Calculated properties

Crystal & Case & Functional & Remark & ¹¹⁵In C_Q [MHz] \\
\hline
reduced-density amorphous InGaZnO4 (ρ = 5.53 g cm⁻³) & In atom (bonded to 5 O; 3.92 Å from the defect) at an O vacancy holding one H (charge +1; as H on metal; the missing O was bonded to 3 In and 1 Zn; nearest metals In at 1.8 Å, In at 2.5 Å, In at 2.8 Å, In at 2.9 Å and Zn at 3.0 Å) & HSE06 on r2SCAN geometries & such values missed their lab check, which had only other elements; a learned potential made the glass & 193 \\